Computed values

HfAuZn [P6_3/mmc, #194]
functional: r2SCAN
quadrupole coupling size (Au): 420 MHz
highest NQR line (Au): 210 MHz

cubic In2O3(100) with an orthorhombic NiSi(001) overlayer
functional: r²SCAN+rVV10
interface dipole: -0.86 eV